DFT results

DFT-r2SCAN gives Al2BP3 (I-4m2) (+0.5% uniaxial strain along [100]) a harmonic average of the effective mass of holes over crystal directions of 0.346 m₀.